DFT results

Formula  Symmetry  Case  Method  Result
Heusler LiPd2Ge  Fm-3m, cubic  -  GGA-PBE  mean density of states in a window of roughly ±0.2 eV centred on E_F 0.459 states/eV per atom; average band velocity magnitude at E_F 7.016 10⁵ m/s; direction-averaged Drude plasma frequency 6.793 eV; bulk resistivity × MFP, directional mean 8.099 10⁻¹⁶ Ω m²
InBP2  P3m1, trigonal  on the lattice of GaBP2  revPBE  mean density of states in a window of roughly ±0.2 eV centred on E_F 0.123 states/eV per atom
CuAl2  Cmmm, orthorhombic  -  rev-vdW-DF2  mean density of states in a window of roughly ±0.2 eV centred on E_F 0.348 states/eV per atom
FeB-type TiSi  Pnma  -  GGA-PBEsol  mean density of states in a window of roughly ±0.2 eV centred on E_F 0.314 states/eV per atom